| Compound | Symmetry | System | Theory | Remark | Result |
|---|---|---|---|---|---|
| Cs2Yb2SbP | P4mm | - | r²SCAN+rVV10 | - | minimum Yb–P interatomic distance 2.86 Å; minimum Yb–Sb interatomic distance 3.11 Å; minimum Cs–Sb interatomic distance 3.78 Å; minimum Cs–P interatomic distance 3.87 Å |
| Ca2NiCoO6 | I4/m | - | HSE | - | calculated spin-resolved band gap (one channel) 2.19 eV |
| CaAg2GeSi | I4mm | - | r²SCAN | metallic, and in good metals electrons carry most of the heat | electronic contribution to the thermal conductivity at 300 K (Wiedemann–Franz law) 72 W/m-K; bulk/shear modulus ratio 2.04; speed of longitudinal sound waves 4.66 km s⁻¹; transverse elastic wave velocity v_t 2.54 km s⁻¹; Debye sound velocity v_D 2.83 km s⁻¹; Debye temperature θ_D 312 K; κ_L,min 0.74 W/m-K |
| ZrRuAs | Pnma | 99Ru Mössbauer spectrum | r²SCAN | - | Ru Mössbauer shift δ (w.r.t. Ru metal) -0.51 mm/s; quadrupole coupling eQV_zz at the Ru site 0.30 mm/s; main component V_zz of the EFG tensor at Ru 3.91 ×10²¹ V/m²; ruthenium electric field gradient (EFG) asymmetry parameter 0.19 |
| MgH4C4O6 | I222 | - | r²SCAN | - | calculated E_gap 5.0 eV |
| Cs3CePa3Se8 | R-3m | - | r²SCAN+rVV10 | - | intraband plasma frequency 0.86 eV; root-mean-square Fermi velocity 1.43 ×10⁵ m/s; ρ_0 × λ 102 ×10⁻¹⁶ Ω m²; min. plasma freq. 0.66 eV; maximum Drude plasma frequency 0.94 eV; resistivity scaling figure of merit ρλ for the best axis 85.5 ×10⁻¹⁶ Ω m² |
| Sc3CrMn8 | P1 | - | r²SCAN | - | mean Bader effective charge Q_B of Sc 1.45 e; mean Bader effective charge Q_B of Cr 0.17 e; mean Bader effective charge Q_B of Mn -0.56 e |
| TiRuIr6 | P4/mmm | - | r²SCAN | - | 450 nm reflectance 69 %; 550 nm reflectance 67 %; 633 nm reflectance 64 %; 650 nm reflectance 66 % |